{"compound": "barium titanium oxide", "space_group": "P4mm", "system": "tetragonal perovskite structure, in tension along [110], other stresses relaxed", "method": "r2SCAN", "remark": "in r2SCAN the structure is unstable, or nearly so, even before it's strained", "interatomic distance of the most elongated Ba-O neighbor pair at 12.5% strain in tension [Å]": 3.160, "interatomic distance of the most elongated Ba-O neighbor pair at 15% strain in tension [Å]": 3.230, "interatomic distance of the most elongated Ba-O neighbor pair at 17.5% strain in tension [Å]": 3.300, "interatomic distance of the most elongated Ba-O neighbor pair at 20% strain in tension [Å]": 3.370, "interatomic distance of the most elongated Ba-O neighbor pair at 22.5% strain in tension [Å]": 3.440, "interatomic distance of the most elongated Ba-O neighbor pair at 25% strain in tension [Å]": 3.510}